crystal & symmetry & case & method & remark & principal component of A(¹⁴N) with the smallest absolute value [MHz] & ¹⁴N A-tensor eigenvalue of intermediate magnitude [MHz] & principal ¹⁴N hyperfine coupling constant of largest magnitude [MHz] & core polarisation term of the ¹⁴N isotropic HFCC [MHz] \\
\hline
wurtzite AlN & P63mc & Be on Al's site next to Ti on Al's site, charge +1, spin 1/2, about Cs symmetry, nucleus: N with 4 Al at 1.89 Å, 2.89 Å from the atom with the most spin & HSE06 & - & 1.00 & 1.04 & 8.62 & -2.37 \\
h-BN & - & H–Si complex (H$_\text{i}$–Si$_\text{B}$), at the measured lattice, charge +1, spin 1/2, about Cs symmetry, nucleus: N with 3 B at 1.45 to 1.46 Å, 2.84 Å from the atom with the most spin & HSE06 & this charge is never the stable one & 12.6 & 12.7 & 27.9 & -4.65 \\
beta-Si$_{3}$N$_{4}$ & P6$_{3}$/m, no. 176 & Pd atom occupying a Si lattice site (PdSi), charge -3, spin 1/2, about C1 symmetry, nucleus: N with 3 Si at 1.68 to 2.12 Å and 1 Pd at 2.06 Å, 2.06 Å from the atom with the most spin & HSE06 & - & -0.89 & -1.36 & 5.23 & -1.11 \\
wurtzite GaN & - & Ge–Fe complex (GeGa–FeGa), charge +1, spin 5/2, about Cs symmetry, nucleus: N with 1 Ge at 1.88 Å, 2 Ga at 1.98 Å and 1 Fe at 2.01 Å, 2.01 Å from the atom with the most spin & HSE06 & - & 3.53 & 4.04 & 6.77 & -1.20 \\